Calculated properties

crystal, space group, method, lowest optical phonon at Γ (negative if imaginary) by a learned potential [cm⁻¹], highest phonon at Γ without the LO shift by a learned potential [cm⁻¹], lowest phonon among the waves that double the cell (negative if imaginary) by a learned potential [cm⁻¹], "most imaginary phonon (negative, or 0 if there is none) by a learned potential [cm⁻¹]", top of the phonon spectrum by a learned potential [cm⁻¹], mean phonon frequency by a learned potential [cm⁻¹]
Na2HgSnS4, I-42m, "a learned potential, harmonic, on a structure that the potential relaxed and DFT didn't", 42, 364, 14, 0, 383, 186